DFT results

[r²SCAN+rVV10] charge-compensated Lu-doped tetragonal HfO2 (P42/nmc) with Lu on 6.25% of cation sites and vacancies on 1.56% of O sites, on a (001) polar-phase template at -2% epitaxial strain, in its own energetically favored orientation, one Hf30Lu2O63 quasirandom configuration: average effective coordination number of Lu = 7.7, average bond length of Lu = 2.267 angstrom, average effective coordination number of Hf = 6.8, average bond length of Hf = 2.133 angstrom, average effective coordination number of O = 3.5, average bond length of O = 2.140 angstrom